Computed values

GGA-PBE run on Sc3InN4 [C2/c] (remark: doubtful: it includes the strain energy of another functional's geometry) finished: total energy minus that of the C2/m configuration in which 46% of pairs are unlike = -11.09 meV atom⁻¹